Calculated properties

Within r2SCAN+rVV10, LaRh₂B₂N (No. 139) is found to have an average volume per atom of 12.5 Å3/atom. ordered Ga₀.₆Al₀.₄As₀.₆Sb₀.₄ (No. 8) was studied in r²SCAN, where its directionally averaged hole effective mass (harmonic mean) equals 0.157 mₑ. Within r²SCAN, a (010)-oriented Ru₃Pt₂Ag surface (No. 8) (8.1 Å slab) is found to have an electronic density of states near the Fermi level (within about 0.2 eV) of 1.277 states/eV per atom. LaYMg4Cd2 (P4/mmm) was studied in HSE12, where its bulk modulus equals 45 GPa.